Computed values

Compound & Symmetry & System & Theory & Remark & Result \\
\hline
TaTiN2 & I41/amd, #141 & Fe interstitial defect, an ordered alloy & PBEsol on r²SCAN geometries & not checked against measurements & E_sol(Fe) vs. bulk Fe 5.70 eV \\
gold interstitial in amorphous La2O3 & - & charge +3, Fermi level at mid-gap, mean over cells' lowest sites & PBEsol on r²SCAN geometries & not checked against measurements; a learned potential made the glass; the glass settled further in some cells & solution energy with bulk gold as the reference state 3.28 eV; solution energy relative to an isolated Au atom -0.45 eV \\
WN & Pm-3m & Ge on W's site & PBEsol on r²SCAN geometries & not checked against measurements & Ge impurity formation energy, referenced to bulk Ge and bulk W 3.80 eV \\
WSi2 & I4/mmm, #139 & Fe dopant on a W site & RPBE on r²SCAN geometries & not checked against measurements; may not be converged with the cell's size & Fe impurity formation energy, referenced to bulk Fe and bulk W 0.93 eV \\
Ag & Fm-3m, #225 & Cd at a substitutional site & PBEsol on r²SCAN geometries & not checked against measurements & E_sol(Cd) vs. bulk Cd -0.35 eV \\
MoSi2 & I4/mmm, #139 & Rh dopant on a Mo site, rich limits set by the pure elements or spontaneous vacancies, ignoring other compounds & r2SCAN meta-GGA & not checked against measurements; may not be converged with the cell's size & Rh impurity formation energy in the Mo-rich limit, referenced to bulk Rh 1.14 eV; Rh impurity formation energy in the Si-rich limit, referenced to bulk Rh -0.27 eV \\
NiSi & Pnma, #62 & Nb dopant on a Si site & r2SCAN meta-GGA & not checked against measurements & Nb impurity formation energy, referenced to bulk Nb and bulk Si 1.84 eV \\
Al3Ru2 & I4/mmm, #139 & Pd dopant on a Ru site & r2SCAN meta-GGA & not checked against measurements & Pd impurity formation energy, referenced to bulk Pd and bulk Ru -0.31 eV \\
Mo2C & Pbcn, #60 & Mn dopant on a Mo site & PBEsol on r²SCAN geometries & not checked against measurements & Mn impurity formation energy, referenced to bulk Mn and bulk Mo 0.60 eV \\
TiSi & Pnma, #62 & Pt dopant on a Ti site & optB86b-vdW on r²SCAN geometries & not checked against measurements & Pt impurity formation energy, referenced to bulk Pt and bulk Ti 1.90 eV \\
molybdenum interstitial in amorphous SrTiO3 & - & charge 0, mean over cells' lowest sites & r2SCAN meta-GGA & not checked against measurements; a learned potential made the glass & solution energy with bulk molybdenum as the reference state 2.67 eV; solution energy relative to an isolated Mo atom -2.94 eV \\
thallium interstitial in amorphous Al2O3 & - & charge +2, Fermi level at mid-gap, mean over cells' lowest sites & HSE06 on r²SCAN geometries & not checked against measurements; a learned potential made the glass; charge or spin leaves the guest in some cells; the glass settled further in some cells & solution energy relative to an isolated Tl atom 0.94 eV \\